solid solution of 5 mol% AlP in GaP, Zn-doped at a level of 10^18.4 cm⁻³, grown under hydrogen (10^−1 bar, 1000 °C, anion share 0.55) and thermally annealed at 475 °C; HSE (33% exact exchange) defect energies in mass action; log₁₀(p/cm⁻³): 18.20